Simulation summary

Mg$_3$CdS$_4$ (space group P-43m)
functional: hybrid DFT (HSE06)
calculated min. direct gap: 3.77 eV